[r²SCAN] NbBa2InO6 (space group P4/mmm), P = 3 GPa: volume = 14 Å³/atom